Calculated properties

PET-MAD-S 1.6 (machine-learned potential) run on Nb3Ru4Al (P4/mmm) finished: lowest optical phonon frequency at Γ (imaginary shown as negative) = 67.56 cm⁻¹
PBEsol+D3(BJ) run on ordered In0.75Al0.25P0.25As0.75 (Pm), point defect Al(i) (q = 0), 32-atom supercell, referenced to the pure elements (remark: doubtful: it includes the strain energy of another functional's geometry) finished: defect formation energy = 2.74 eV
N12 run on CoIrCu4In6 (C2/m) (remark: doubtful: it includes the strain energy of another functional's geometry) finished: ΔH_mix relative to CoCu2In3 (P-3m1) and IrCu2In3 (P-3m1) = 0.334 meV per atom
HSE06+D3(BJ) run on HfTiPt2Se8 (C2), sheet, 2 layers (remark: doubtful: the k-points may have missed a band edge, or a crossing of bands) finished: calculated band-gap energy = 1.29 eV
DFT (r2SCAN) run on CaPS3 (P21/c), point defect C(P), sublattice concentration 1/8 finished: total spin magnetic moment of the cell = 1 Bohr magnetons, largest local magnetic moment (spin contribution) = 0.220 Bohr magnetons
DFT (r2SCAN) run on AlBP2 (Pmn21), (100)-oriented surface, 5.2 Å thick finished: surface energy per unit area = 0.89 J/m^2
PET-OMat-S (machine-learned potential) run on Mn9SiGe2 (P-3m1) finished: bulk elastic modulus = 157 GPa
DFT (r2SCAN) run on MgSn2As2, slab cut parallel to the (11-20) plane, with a thickness of about 8 Å, orientation given in the ordered crystal's own axes finished: calculated minimum direct band gap = 0.224 eV
DFT (r2SCAN) run on Co13Pt3 (P-6m2), point defect Fe(Pt) (site 1 of 2), sublattice concentration 1/9 finished: density of electronic states g(E) within roughly 0.4 eV on either side of the Fermi level = 0.803 states/eV per atom, spin polarization P close to the Fermi level = -67.81 %, total spin magnetic moment of the cell = 78.96 Bohr magnetons, largest local magnetic moment (spin contribution) = 3.010 Bohr magnetons
MACE-MPA-0 (machine-learned potential) run on ZrPd3 (I4/mmm), point defect Pd(Zr) (q = 0), Zr-rich limit, 32-atom supercell finished: defect formation energy = 3.58 eV
MS2 run on ordered CaSnSe1.5S0.5 (I4/mmm) (remark: doubtful: it includes the strain energy of another functional's geometry) finished: ΔHf = -1.30 eV/atom
MS1 run on Pd2PtCu2 (Pm) finished: calculated band-gap energy = 0.00 eV
PBEsol+D3(BJ)+U+SOC run on ErAgTe2 (P-421m) finished: density of electronic states g(E) within roughly 0.2 eV on either side of the Fermi level = 0.312 states/eV per atom, largest local magnetic moment (spin contribution) = 2.801 Bohr magnetons, maximum magnitude of the site-projected orbital moment = 3.256 Bohr magnetons
DFT (PBEsol) run on LaYRhCu, slab cut parallel to the (110) plane, ~10 Å thick, outermost La replaced by Pr finished: electron work function = 2.89 eV
WC run on double perovskite MgLa2ZrO6, (010)-oriented surface, 8.6 Å thick finished: electron affinity (EA) = 1.78 eV
PBEsol+DMFT run on TaNb6C2N5 (P-6m2), O substituting for N (site 1 of 3), 20% O finished: maximum PM-phase persistent d-shell moment = 0.105 Bohr magnetons, largest instantaneous d-electron local moment = 1.624 Bohr magnetons
optPBE-vdW run on YScCuS2Te2O14 (P1) finished: largest local magnetic moment (spin contribution) = 0.610 Bohr magnetons
DFT (PBEsol) run on Pd2NiPt3Si4 (Amm2) finished: polycrystalline longitudinal elastic wave velocity vl = 4.802 km s⁻¹, transverse elastic wave velocity in the polycrystal = 2.013 km s⁻¹, θD^el = 283.5 K
SevenNet-l3i5 (machine-learned potential) run on Hf2Zr2C2SO (P2/m) finished: ΔHf = -1.53 eV/atom
DFT (PBEsol) run on ordered MgSe0.25Te0.75 (Amm2) finished: θD^el = 194.7 K
DFT (PBEsol) run on CuSiO3 (Pmma), point defect Ge(O) (2-fold site), sublattice concentration 1/24 (remark: not the ground state) finished: total spin magnetic moment of the cell = 8 Bohr magnetons, largest local magnetic moment (spin contribution) = 0.680 Bohr magnetons
DFT (r2SCAN) run on wolframite-type NiMoO4 (P2/c), Re substituting for Ni, 1 in 4 (remark: not the ground state) finished: cell length a = 4.578 Å, cell length b = 5.655 Å, lattice parameter c = 4.942 Å, average distance from the dopant site to its 6 nearest neighbors = 1.993 Å, relative change in mean atomic volume = 1.661 %
DFT (PBEsol) run on Mg3IrCu (Cmcm) finished: density of electronic states g(E) within roughly 0.2 eV on either side of the Fermi level = 0.410 states/eV per atom
DFT (r2SCAN) run on Sc4GeTe3 (Cmmm), I substituting for Te (site 2 of 2), 1 in 12 finished: density of electronic states g(E) within roughly 0.4 eV on either side of the Fermi level = 0.516 states/eV per atom